Simulation summary

antipolar orthorhombic (Pbca) Hf0.5Zr0.5O2 with Ca on 6.25% of the cation sites and Ta on 12.5% of the cation sites, stress-free, one quasi-random Hf13Zr13Ta4Ca2O64 cell
functional: r2SCAN+rVV10
average AIM (Bader) charge of Ta: 3.03 e
average AIM (Bader) charge of Hf: 2.73 e
average AIM (Bader) charge of Zr: 2.69 e
average AIM (Bader) charge of Ca: 1.58 e
average AIM (Bader) charge of O: -1.34 e